Simulation summary

- PrCoPd [Cmcm]: GGA-PBE formation energy -0.3 eV/atom
- scandium(III) oxide (Sc2O3) [R-3c]: r²SCAN formation energy -3.8 eV/atom; vs measured: Sc2O3 (Ia-3): formation enthalpy -1908.7 kJ/mol, or -3.9565 eV/atom (298 K)
- Ga3P2Bi [I-4m2]: GGA-PBE formation energy -0.2 eV/atom
- PtHfTe4 [P2/m]: SCAN (remark: doubtful: it includes the strain energy of another functional's geometry) formation energy -0.6 eV/atom
- Ti2N2Se [Cmc21]: SevenNet-l3i5+D3(BJ) (machine-learned potential) formation energy -1.2 eV/atom
- BaSr2Ti3O9 [P-3m1]: r²SCAN formation energy -3.5 eV/atom
- CdPb3STe3 [Pmm2]: PET-MAD-S 1.6 (machine-learned potential) formation energy -0.4 eV/atom
- GeTi3O8 [C2]: TPSS (remark: doubtful: it includes the strain energy of another functional's geometry) formation energy -2.6 eV/atom
- Ti3C2Cr [P63/mmc]: GGA-PBE (remark: doubtful: it includes the strain energy of another functional's geometry) formation energy -0.5 eV/atom
- NiPtAg2Au4 [P4/mmm]: GGA-PBE (remark: doubtful: it includes the strain energy of another functional's geometry) formation energy 0.1 eV/atom
- BiAlCu6 [Pmm2]: r²SCAN formation energy 0.1 eV/atom
- Mn3Ba2Ge [Pmc21]: GGA-PBE formation energy 0.2 eV/atom
- ZnMg3Si2O8 [R-3m]: MACE-MPA-0 (machine-learned potential) formation energy -2.7 eV/atom
- NiNa2Cl4 [I41/amd], ferromagnetic order: GGA-PBEsol formation energy -1.2 eV/atom
- Ge2SiC3 [P3m1]: MACE-MPA-0 (machine-learned potential) (remark: doubtful: it includes the strain energy of another functional's geometry) formation energy 0.8 eV/atom
- cadmium(II) chloride (CdCl2) [R-3m]: PBEsol+D3(BJ) (remark: doubtful: it includes the strain energy of another functional's geometry) formation energy -1.2 eV/atom; vs measured: formation enthalpy -93.6 kcal/mol (CdCl2 type, 298 K)
- PtNiSi2 [Pmn21]: GGA-PBEsol formation energy -0.7 eV/atom
- ordered Sn0.25Ge0.75 [C2/m]: GGA-PBE formation energy 0.0 eV/atom
- TiHfMg4Se8 [P2221]: MS2 formation energy -1.3 eV/atom
- 3C-silicon carbide [F-43m]: WC (remark: doubtful: it includes the strain energy of another functional's geometry) formation energy -0.3 eV/atom; vs measured: formation enthalpy -65.3 kJ/mol (cubic, beta, 298.15 K)
- PdBaO2 [P4/mmm]: SevenNet-l3i5 (machine-learned potential) formation energy -1.5 eV/atom
- ordered Sn0.25Ge0.625Si0.125 [R3m]: r²SCAN formation energy 0.1 eV/atom
- FeVCl6, 2D slab: GGA-PBEsol formation energy -1.1 eV/atom
- GaScYN3 [C2/m]: PET-MAD-S 1.6 (machine-learned potential) formation energy -1.4 eV/atom